Calculated properties

When Ba4Sn in I4/m, #87 is calculated with DFT-r2SCAN, the C33 is 31.81 GPa, the C44 is 8.95 GPa, the Poisson's ratio (Hill) is 0.273, the aggregate compressional wave velocity VP is 2.178 km s⁻¹, the polycrystalline transverse sound velocity is 1.217 km s⁻¹ and the Debye temperature (elastic) is 106.2 K.
When GdPd2Si2 in I4/mmm (-4.5% uniaxial strain along [001], other dimensions held) is calculated with DFT-r2SCAN, the DOS within ~0.2 eV of EF is 0.408 states/eV per atom, the spin polarization P close to the Fermi level is -8.47 %, the maximum local spin moment is 6.817 Bohr magnetons, the elastic strain energy is 26.80 meV atom⁻¹ and the stress along the uniaxial loading direction (positive for tension) is -11.49 GPa.
We ran PET-OMat-S (machine-learned potential) on Co3Ga2In2 in R-3m, #166 (-1.5% equibiaxial strain in (10-10)) and found that its cell volume per atom is 15.1 A^3/atom.
When RuIn2 in P4/mmm, #123 is calculated with DFT-r2SCAN, the Debye temperature (elastic) is 318.0 K.
When Nb4PbC2 in R-3m, #166 (constrained to the Nb4GaC2 lattice) is calculated with DFT-HSE06, the theoretical band gap is 0.00 eV.
When antiperovskite Ba3SnO (+1.2% equibiaxial strain in (110)) is calculated with DFT-r2SCAN, the theoretical band gap is 0.00 eV.
We ran OFR2 on ordered Mg0.2Cd0.4Hg0.4Te in C2/m, #12 (at 2 GPa) and found that its theoretical band gap is 0.00 eV.
We ran DFT-PBEsol on ZnWSe4 in P2/c, #13 and found that its bulk elastic modulus is 59 GPa.
We ran DFT-HSE06 on C10H14N4NiO10 in P-1, #2 and found that its net magnetic moment μ is 0.05 Bohr magnetons per atom.
When La2PbHfO6 in R3, #146 (constrained to the La2PbTiO6 lattice) is calculated with DFT-PBEsol, the theoretical minimum vertical band gap is 3.158 eV.
We ran HSE03 on YFe4Cu3O12 in Im-3 (spins up-up-down-down) and found that its maximum local spin moment is 1.031 Bohr magnetons.
When Hf4MgC2As in P-6m2 is calculated with PET-OMat-S (machine-learned potential), the formation energy from the elements is -0.75 eV atom⁻¹.
We ran vdW-DF-cx on C24H16F4I2N2 in P-1, #2 (uniaxial strain ∥ [010]: -1.2%) (remark: doubtful: the cells may differ in a second way, such as a distortion that only some of them made, so their differences needn't come from the stated change) and found that its theoretical band gap is 3.20 eV.
We ran DFT-PBEsol on UBiTe in P4/nmm, #129 (+3% equibiaxial strain in (001)) and found that its lattice parameter a is 4.474 angstrom, its c is 8.798 angstrom, its crystallographic density Dx is 10.84 g/cm³, its mean nearest-neighbour distance is 3.126 angstrom, its d_min(Te–first shell) is 3.107 angstrom and its longest Te–X distance (X = first-shell neighbor) is 3.229 angstrom. When unstrained UBiTe (ZrSiS type, P4/nmm) is measured, a = 4.434, c = 9.157 Å.
We ran HSE06+D3 on C5H4P2O3Se2 in P-1, #2 and found that its cell volume per atom is 15.5 A^3/atom.
When KAcFeH6 in P3m1, #156 is calculated with DD-r²SCANH, the theoretical minimum vertical band gap is 3.728 eV.